First-principles data

At the MACE-MPA-0 (machine-learned potential) level, SrLa2PbO6 (R-3) shows a Hill shear modulus of 42.30 GPa, an aggregate Young's modulus Y (VRH) of 108.7 GPa, a C11 of 174.1 GPa, a C12 of 74.18 GPa, a C13 of 37.87 GPa and a C33 of 127.9 GPa.
At the SevenNet-l3i5 (machine-learned potential) level, FePdNi (No. 38) shows a Hill shear modulus of 47.40 GPa, an aggregate Young's modulus Y (VRH) of 130.2 GPa, a ν (Hill average) of 0.373, an aggregate compressional wave velocity V_P of 4.918 km/s, a v_t (polycrystal) of 2.213 km/s and a Debye temperature from elastic constants of 319.0 K.
At the SevenNet-0 (machine-learned potential) level, Ag2CoGeSe4 (No. 31) (remark: not the ground state) shows a Hill shear modulus of 11.16 GPa, an aggregate Young's modulus Y (VRH) of 30.61 GPa, a ν (Hill average) of 0.372, an aggregate compressional wave velocity V_P of 3.130 km/s, a v_t (polycrystal) of 1.414 km/s and a Debye temperature from elastic constants of 163.1 K.
According to MACE-MPA-0 (machine-learned potential), CaLa2ZrO6 (No. 148) has a Hill shear modulus of 52.28 GPa, an aggregate Young's modulus Y (VRH) of 130.3 GPa, a C11 of 202.8 GPa, a C12 of 86.74 GPa, a C13 of 31.52 GPa and a C33 of 115.7 GPa.
At the EAM (force field) level, Ta2NiMo6 (No. 12) shows a Hill shear modulus of 95.42 GPa, an aggregate Young's modulus Y (VRH) of 249.7 GPa, a ν (Hill average) of 0.308, an aggregate compressional wave velocity V_P of 5.426 km/s, a v_t (polycrystal) of 2.857 km/s and a Debye temperature from elastic constants of 379.6 K.
According to PET-OMAD-S (machine-learned potential), Hf2CdC (Cmcm) has a Hill shear modulus of 72.66 GPa, an aggregate Young's modulus Y (VRH) of 181.1 GPa, a ν (Hill average) of 0.246, an aggregate compressional wave velocity V_P of 4.238 km/s, a v_t (polycrystal) of 2.460 km/s and a Debye temperature from elastic constants of 318.3 K.
According to SevenNet-0 (machine-learned potential), ZnY2SiN4 (No. 121) has a Hill shear modulus of 32.35 GPa, an aggregate Young's modulus Y (VRH) of 89.20 GPa, a C11 of 182.0 GPa, a C12 of 108.3 GPa, a C13 of 107.1 GPa and a C33 of 124.3 GPa.
According to Stillinger-Weber (force field), CdHg2Zn2Te5 (No. 160) has a Hill shear modulus of 18.01 GPa, an aggregate Young's modulus Y (VRH) of 47.95 GPa, a C11 of 77.23 GPa, a C12 of 37.18 GPa, a C13 of 31.82 GPa and a C33 of 71.02 GPa.
At the PET-MAD-S 1.6 (machine-learned potential) level, Na2ScAsSe2S2 (No. 10) shows a Hill shear modulus of 32.35 GPa, an aggregate Young's modulus Y (VRH) of 79.46 GPa, a ν (Hill average) of 0.228, an aggregate compressional wave velocity V_P of 4.988 km/s, a v_t (polycrystal) of 2.960 km/s and a Debye temperature from elastic constants of 349.3 K.
At the MACE-MPA-0 (machine-learned potential) level, Heusler TiRu2Al (No. 225) shows a Hill shear modulus of 104.5 GPa, an aggregate Young's modulus Y (VRH) of 266.9 GPa, a C11 of 392.7 GPa, a C12 of 102.0 GPa, a C44 of 83.64 GPa and a ν (Hill average) of 0.276.
At the DFT-PBEsol level, RbMgIrCl6 (No. 149) shows a Hill shear modulus of 9.05 GPa, an aggregate Young's modulus Y (VRH) of 23.63 GPa, a C11 of 41.16 GPa, a C12 of 16.38 GPa and a C13 of 12.79 GPa.
At the MACE-MPA-0 (machine-learned potential) level, Ta7Mo (No. 47) shows a Hill shear modulus of 45.12 GPa, an aggregate Young's modulus Y (VRH) of 126.6 GPa, a ν (Hill average) of 0.403, an aggregate compressional wave velocity V_P of 4.187 km/s, a v_t (polycrystal) of 1.689 km/s and a Debye temperature from elastic constants of 217.8 K.
According to MACE-MPA-0 (machine-learned potential), Ti2V6SiGe3 (C2) has a Hill shear modulus of 79.02 GPa, an aggregate Young's modulus Y (VRH) of 201.6 GPa, a ν (Hill average) of 0.275, an aggregate compressional wave velocity V_P of 6.409 km/s, a v_t (polycrystal) of 3.568 km/s and a Debye temperature from elastic constants of 485.9 K.
At the rev-vdW-DF2 level, SiSb4Se7 (No. 164) shows a Hill shear modulus of 26.78 GPa, an aggregate Young's modulus Y (VRH) of 65.82 GPa, a C11 of 93.19 GPa, a C12 of 23.28 GPa, a C13 of 24.62 GPa and a C33 of 48.75 GPa.
At the EAM (force field) level, Co6CuAu (P2/m) shows a Hill shear modulus of 52.11 GPa, an aggregate Young's modulus Y (VRH) of 141.2 GPa, a ν (Hill average) of 0.354, an aggregate compressional wave velocity V_P of 4.670 km/s, a v_t (polycrystal) of 2.218 km/s and a Debye temperature from elastic constants of 324.2 K.
At the MACE-MPA-0 (machine-learned potential) level, Fe2AlSi (No. 123) shows a Hill shear modulus of 129.3 GPa, an aggregate Young's modulus Y (VRH) of 325.7 GPa, a C11 of 367.4 GPa, a C12 of 151.5 GPa, a C13 of 159.6 GPa and a C33 of 356.1 GPa.